SevenNet-0 (machine-learned potential) predicts that GaInCu₂Se₃S (P1, no. 1) has a formation energy from the elements of -0.5 eV/atom.
LDA predicts that Ag₄Sr₃BaSe₆ (Cm, no. 8) (remark: doubtful: it includes the strain energy of another functional's geometry) has a formation energy from the elements of -1.2 eV/atom.
LDA gives GaScAl2N4 (Cm) (remark: doubtful: it includes the strain energy of another functional's geometry) a formation energy from the elements of -1.4 eV/atom.
PBEsol predicts that HgCd₂MgSeTe₃ (Cm, no. 8) has a formation energy from the elements of -0.5 eV/atom.